With r2SCAN with a full core hole, we obtain for an O atom (neighbours Ga at 1.91 Å (which has 4 O), Ga at 1.98 Å (4 O), Zn at 2.03 Å (4 O), In at 2.29 Å (5 O); 3.05 Å from the defect) at an O vacancy (charge +2; the missing O was bonded to 2 In and 2 Zn; nearest metals Zn at 2.2 Å, Zn at 2.2 Å, Ga at 2.7 Å, In at 2.8 Å and In at 2.9 Å) in amorphous In-Ga-Zn oxide (In:Ga:Zn = 1:1:4) (remark: such values missed their lab check; a learned potential made the glass) a shift of the onset of the O K-edge absorption (relative to the same atom without the defect) of 0.67 eV and a shift of the centroid of the O K-edge absorption (relative to the same atom without the defect) of 0.20 eV.
With r2SCAN with a full core hole, we obtain for an O atom (of a hydroxyl; neighbours Zn at 1.96 Å (which has 4 O), In at 2.30 Å (6 O), In at 2.30 Å (5 O); H at 0.975 Å; 0.98 Å from the defect) at interstitial H (charge +1; as a hydroxyl; nearest metals In at 2.6 Å, Zn at 2.6 Å, In at 2.7 Å, In at 2.7 Å and In at 3.0 Å) in non-crystalline In-Zn oxide of metal composition In:Zn = 2:1 (remark: such values missed their lab check; a learned potential made the glass; includes a lasting rearrangement of the glass) a shift of the onset of the O K-edge absorption (relative to the same atom without the defect) of 1.89 eV and a shift of the centroid of the O K-edge absorption (relative to the same atom without the defect) of 1.29 eV.
Calculations on an O atom (neighbours Ga at 1.87 Å (which has 4 O), Ga at 1.90 Å (4 O), Ga at 2.03 Å (4 O); 2.38 Å from the defect) at an O vacancy (charge 0; the missing O was bonded to 1 In and 2 Ga; nearest metals Ga at 1.4 Å, In at 1.7 Å, Ga at 2.6 Å, Ga at 3.5 Å and Ga at 3.5 Å) in non-crystalline In-Ga oxide of metal composition In:Ga = 1:5 with LAK with a full core hole on r2SCAN geometries (remark: such values missed their lab check; a learned potential made the glass; includes a lasting rearrangement of the glass) yield a shift of the onset of the O K-edge absorption (relative to the same atom without the defect) of -0.03 eV and a shift of the centroid of the O K-edge absorption (relative to the same atom without the defect) of 0.13 eV.
With LAK with a full core hole on r2SCAN geometries, we obtain for an O atom (neighbours Ga at 1.94 Å (which has 5 O), Ga at 1.95 Å (5 O), Ga at 2.15 Å (5 O), In at 2.18 Å (5 O); 2.49 Å from the defect) at an O vacancy (charge 0; the missing O was bonded to 1 In and 2 Ga; nearest metals Ga at 1.5 Å, Ga at 1.5 Å, In at 2.3 Å, Ga at 2.7 Å and Ga at 3.5 Å) in amorphous In-Ga-Zn-O (In:Ga:Zn = 2:3:1) (remark: such values missed their lab check; a learned potential made the glass) a shift of the onset of the O K-edge absorption (relative to the same atom without the defect) of -0.38 eV and a shift of the centroid of the O K-edge absorption (relative to the same atom without the defect) of 0.29 eV.